| Formula | Space group | Case | Theory | Remark | Result |
|---|---|---|---|---|---|
| ordered Sn0.25Si0.75 | P-4m2 | Va(Si)^0 (site 3 of 5), 24-site supercell | HSE | doubtful | cell spin magnetic moment 0.000 Bohr magnetons |
| PtCaGe | P31m | - | r²SCAN | - | a-axis lattice constant 7.078 Å; cell parameter along the c axis 4.037 Å |
| Rh2Ti2La | I4/mmm | Va(Ti)^0, 25-site supercell | r²SCAN | - | average outward movement of the atoms coordinating the defect site 0.146 Å; maximum host-atom displacement Δr_max 0.149 Å |
| Ca5PdAg4 | P4/mmm | - | GGA-PBEsol | - | ΔE_f -0.36 eV/atom |